Computed values

| Compound | Space group | Functional | Energy separation between the two highest valence bands [eV] |
|---|---|---|---|
| Cu$_{15}$Nb$_{2}$V$_{3}$Se$_{20}$ | P$\bar{4}$2m | r2SCAN | 0.00 |